Calculations on an In atom (bonded to 4 O and 1 H; to 4 O without the defect; 1.88 Å from the defect) at an O vacancy holding two H (charge 0; as two H on metals; the missing O was bonded to 2 In and 1 Ga; nearest metals Ga at 1.8 Å, In at 2.1 Å, Zn at 3.0 Å, In at 3.2 Å and Zn at 3.4 Å) in amorphous 5:1:6 indium-gallium-zinc oxide with HSE06 on r2SCAN geometries (remark: such values missed their lab check, which had only other elements; a learned potential made the glass; includes a lasting rearrangement of the glass) yield a C_Q (e²qQ/h) of ¹¹⁵In of -242 MHz.

With RPBE-D3//r2SCAN+rVV10, we obtain for SF6 on the fully Si–OH terminated 4H-SiC(0001) surface (non-dissociative adsorption, θ = 1.02 nm⁻²) (remark: not checked against measurements; an idealized termination) an adsorption energy (negative if bound) of -0.19 eV.

Calculations on the reaction Al* + 3 F* + 3 HBr(g) → Al vacancy + AlBr3(g) + 3 HF(g) at a top Al atom (originally bonded to 3 F and 3 O) on α-Al2O3(0001) slab with a fluorinated surface holding 10.2 F per nm² (restructured surface, 1.37 nm² supercell) with RPBE//r2SCAN+rVV10 (remark: r2SCAN+rVV10 missed its lab check on which materials etch; the starting site has a lower form; the surface has many rebuilt forms, and lower ones may exist) yield an energy change of the overall reaction per etched atom of 3.44 eV.

Calculations on the gas-phase dissociation Nb(NtBu)H3 → NbH3 + NtBu with r2SCAN-D4//ωB97X-D3(BJ) (remark: not checked against measurements; a structure keeps a stray imaginary mode) yield a bond dissociation energy D_0 of 5.85 eV.

With r2SCAN+rVV10//rev-vdW-DF2, we obtain for SiH2F adsorbed on the Rh (111) facet (remark: the same calculation in rev-vdW-DF2 missed its lab check; some starts fell apart, so it may be short-lived; the slab's lower magnetic state isn't used) a formation energy w.r.t. HF(g) + SiH4(g) + H2(g) of -2.43 eV.

Calculations on the gas-phase reaction Al(CH3CH(CH3)O)(CH3)2 + Si(CH3)(OSiH3)3 → Al(CH3)3 + Si(OSiH3)3(OCH(CH3)2) (second reactant: a molecular model of a methyl; surface modeled: a low-k organosilicate) with PBE0-D3(BJ)//ωB97X-D3(BJ) (remark: not checked against measurements; another of the model's groups binds in the highest saddle, which may lie too low) yield a H(TS) − H(separated reactants) at 298 K on the singlet (S = 0) surface of 43.5 kJ mol⁻¹.

Calculations on interstitial O in amorphous In-Ga-Zn oxide (In:Ga:Zn = 2:1:1) (at a site where it rests at charge 0 as a peroxide ion, with O bonded to Ga at 1.87 Å, In at 2.22 Å, and O bonded to Zn at 2.12 Å, In at 2.13 Å, In at 2.50 Å) with HISS (remark: a learned potential made the glass; not checked against measurements, and a related check on crystals missed; a single hole may be bound too weakly; one site in one model; includes a lasting rearrangement of the glass) yield an effective correlation energy U_eff of -0.65 eV.

Calculations on Fe adatom on freestanding h-BN monolayer with a one-ring, six-atom pore, 6 rim atoms each bonded to one H with rev-vdW-DF2 on r2SCAN+rVV10 geometries (remark: not checked against measurements; a lower path may be missing; assumes that the spin changes freely) yield a cross-layer diffusion barrier starting at the landing site of 0.42 eV.

Calculations on the reaction CH3C(CH2)(CH3)N* → CH3C(CH3)N* + CH2* on Si-terminated TaSi2(10-12) with harmonic transition-state theory on rev-vdW-DF2 (remark: this method missed its lab check on barriers; the barrier may be far too high, as the path may not begin at the reactant's lowest pose) yield a base-10 logarithm of the forward reaction rate constant in s⁻¹ at 200 °C of -0.3, a base-10 logarithm of the forward reaction rate constant in s⁻¹ at 300 °C of 2.2 and a base-10 logarithm of the forward reaction rate constant in s⁻¹ at 400 °C of 3.9.

Calculations on a slab model of the orthorhombic Pca21 HfO2 (101) surface (free-standing, 8 cation layers) (clean slab at +3% equibiaxial strain, polar axis along [001]) with PBEsol on r2SCAN+rVV10 geometries (remark: not checked against measurements; it may have no barrier to the lower form; only metastable) yield an E_vac(P+ face) − E_vac(P− face) of -1.31 eV.

With r²SCAN, we obtain for a Zn atom (bonded to 4 O; 3.16 Å from the defect) at interstitial H (charge -1; as a hydroxyl; nearest metals Zn at 2.5 Å, Zn at 2.6 Å, Zn at 2.7 Å, In at 2.8 Å and Zn at 3.0 Å) in amorphous In-Zn oxide (In:Zn = 1:1) (remark: such values missed their lab check; a learned potential made the glass; it may ionize in a larger cell; metals trap two of the electrons, and in HSE06 such forms are almost never as stable as charge +1; includes a lasting rearrangement of the glass) a ⁶⁷Zn C_Q of 22.5 MHz and an electric-field-gradient (EFG) asymmetry η of 0.48.

Calculations on CH adsorbed on the Al/Rh-terminated RhAl(110) surface with optB88-vdW//rev-vdW-DF2 (remark: the same calculation in rev-vdW-DF2 missed its lab check) yield a reaction energy of formation from gaseous CH4 and gaseous H2 of 1.74 eV.

With DD-r2SCAN, we obtain for Na replacing Mg (NaMg) in magnesium oxide (lowest formation energy configuration for each q) (remark: the supercell may bias an open shell's anisotropy; not checked against measurements) a lowest eigenvalue of the elastic dipole tensor in charge state 0 (positive for lattice expansion) of 6.7 eV, a middle principal value of the elastic dipole tensor Pij at q = 0 (positive = expands the crystal) of 6.9 eV and a largest eigenvalue of the defect force-dipole tensor at charge 0 (positive when the defect expands the lattice) of 6.9 eV.

With r²SCAN, we obtain for Zn→Ni substitution (Zn in place of Ni) at the Σ3 (112)[1-10] symmetric tilt GB in CsCl-structure NiAl (site of lowest segregation energy, one solute atom per 0.80 nm²) a shortest Zn-Ni distance from the solute of 2.41 Å, a shortest Zn-Al distance from the solute of 2.53 Å and an atomic volume of the Zn solute (Voronoi) of 12.8 Å3.

With HSE06 on r2SCAN geometries, we obtain for an O atom (bonded to 1 Ga and 3 Zn; 3.65 Å from the defect) at interstitial H (charge +1; as a hydroxyl; nearest metals In at 2.5 Å, In at 2.7 Å, In at 2.7 Å, Ga at 2.7 Å and Ga at 2.8 Å) in InGaZnO4 in the amorphous state (remark: such values missed their lab check; a learned potential made the glass; the sign means little, as η is near 1) a ¹⁷O QCC (C_Q) of -3.75 MHz.

Calculations on a Si atom (in Cl3Si; bonded to 3 Cl, and to O of the surface) of the adsorbed product of the step O-SiMe3* + SiCl4 → O-SiCl3* + SiMe3Cl (earlier: SiMe3(NMe2) binds at O-H and loses NMe2 as HNMe2) on α-cristobalite SiO2(101) with 4.9 single silanols per nm² (coverage 0.61 per nm²) with r2SCAN ΔSCF on r2SCAN+rVV10 geometries (remark: its lab check passed, but had no case like this; the product may have lower forms) yield a Si 2p3/2 BE (vs. E_vac of the adsorbate-free surface, one-point calibration to experiment) of 109.59 eV, a Si 2p3/2 relative binding energy (substrate line set to zero) of 0.94 eV, an initial-state term of ΔEB(Si 2p3/2) relative to the substrate line of 1.31 eV and a Si 2p3/2 final-state shift vs. the substrate line of -0.37 eV.